Calculated properties

Q: What does rev-vdW-DF2 give for CH₃N(CH₂)CH₂CH₂N(CH₃)CH₃ adsorbed on the Al/Ni-terminated NiAl(110) surface?
A: The q_ads (Bader) is -0.56 e, the adsorption-induced work function change at a coverage of one adsorbate per 0.94 nm² is -1.77 eV and the highest unscaled harmonic adsorbate frequency ω_max is 3034 cm⁻¹.

Task: estimate the r2SCAN+rVV10 result for HNEt2 adsorbed on bare RuAl(110) (coverage 1.00 per nm², intact).
Answer: adsorbate net charge from Bader analysis 0.07 e and ΔΦ -1.38 eV

Task: estimate the rev-vdW-DF2 result for Si-terminated IrSi(011) slab (axes b < a < c) carrying adsorbed Ir(PF₃)₄ (remark: some starts fell apart, so it may be short-lived).
Answer: q_ads (Bader) -0.46 e, adsorption-induced work function change at a coverage of one adsorbate per 1.57 nm² 0.13 eV and highest unscaled harmonic adsorbate frequency ω_max 890 cm⁻¹

Task: estimate the r2SCAN+rVV10 result for O₂ adsorbed on amorphous SiO₂ (F: 4.1 nm⁻²) (intact molecule, surface coverage 0.69 nm^-2) (remark: one small patch, and a learned potential made the glass; the surface is metastable, as it has a lower form).
Answer: adsorbate net charge from Bader analysis -0.01 e, vacuum level shift ΔE_vac due to adsorption 0.00 eV and absolute net spin population of the adsorbate from Hirshfeld analysis 1.97 Bohr magnetons

Task: estimate the rev-vdW-DF2 result for Mo(110) with adsorbed CHCHCHCHCC.
Answer: q_ads (Bader) -2.22 e, adsorption-induced work function change at a coverage of one adsorbate per 1.12 nm² -0.32 eV and highest unscaled harmonic adsorbate frequency ω_max 3040 cm⁻¹

Task: estimate the rev-vdW-DF2 result for Al(Me-amd)(CH₃) on CoAl(110), mixed Al/Co termination (Me-amd: N,N'-dimethylacetamidinate).
Answer: q_ads (Bader) 0.56 e, adsorption-induced work function change at a coverage of one adsorbate per 0.91 nm² -1.21 eV and highest unscaled harmonic adsorbate frequency ω_max 3042 cm⁻¹

Task: estimate the rev-vdW-DF2 result for a CH₃O adsorbate on γ-phase TiAl(110) with Al termination.
Answer: q_ads (Bader) -0.97 e, adsorption-induced work function change at a coverage of one adsorbate per 1.37 nm² -0.35 eV and highest unscaled harmonic adsorbate frequency ω_max 3016 cm⁻¹

Task: estimate the rev-vdW-DF2 result for BHN(C(CH₃)(NCH₃))(CH₃)(ad) on the rhodium (111) crystal face (remark: some starts fell apart, so it may be short-lived).
Answer: q_ads (Bader) -0.09 e, adsorption-induced work function change at a coverage of one adsorbate per 1.01 nm² -1.38 eV and highest unscaled harmonic adsorbate frequency ω_max 3035 cm⁻¹